Simulation summary

| Crystal | Symmetry | Functional | Formation energy [eV per atom] | expt. |
|---|---|---|---|---|
| Co$_{2}$FeO$_{4}$ (iron cobaltite) | Imma | r2SCAN | -1.4 | - |
| Y$_{2}$BiS$_{3}$Cl$_{3}$ | Pmmn | r2SCAN+D4 | -1.9 | - |
| Cs$_{2}$NaBi | Cmcm | PBE | -0.4 | - |
| La5PbBi2 | Ama2 | r2SCAN | -0.9 | - |
| ZnBeSe$_{2}$ | I$\bar{4}$2d | HSEsol | -0.9 | - |
| CaAuZn$_{2}$Al$_{4}$ | P4/mmm | r2SCAN | -0.4 | - |
| CaSO4 | I41/a | r2SCAN | -2.3 | CaSO4 (Cmcm): formation enthalpy = -1434.5 kJ/mol (298 K, anhydrous) |
| TlC$_{8}$F | P3 | r2SCAN+rVV10 | -0.3 | - |